Computed values

Task: estimate the DFT-r2SCAN result for ZrW$_2$O$_8$ in P2$_1$3, cubic.
Answer: powder SHG coefficient 0.14 pm/V, maximum SHG coefficient d for parallel pump and harmonic polarizations 0.20 pm/V, refraction index 1.84 and Miller's delta 0.011 pm/V